First-principles data

## hafnium triselenide [P2₁/m, monoclinic]
an optimally tuned hybrid (PBE-based) results
optimally tuned α_SR: 28.7 %
spread of the Wannier function used for tuning: 2.67 Å²